An O atom (bonded to 1 In, 1 Ga and 1 Zn at 1.78 to 2.16 Å) in low-density amorphous InGaZnO4 (4.75 g/cm³) (defect-free, quenched sample 8) was studied in r²SCAN with semicore states (remark: such values missed their lab check; a learned potential made the glass), where its ¹⁷O quadrupolar coupling constant C_Q equals 4.73 MHz.